- Ba3Si4H2 in P42/mnm: DFT-r2SCAN theoretical density 3.83 g/cm3, energy above the lowest-energy combination of other phases 70 meV/atom, energy of cohesion 3.72 eV per atom
- NaAgO2 in C2/m: DFT-r2SCAN theoretical density 5.20 g/cm3
- Cs2SiAs2 in Ibam: r²SCAN+rVV10 theoretical density 4.22 g/cm3, energy above the lowest-energy combination of other phases -111 meV/atom, energy of cohesion 3.12 eV per atom
- NaGaH4 in Cmcm: DFT-r2SCAN theoretical density 2.06 g/cm3, energy above the lowest-energy combination of other phases -32 meV/atom, energy of cohesion 2.37 eV per atom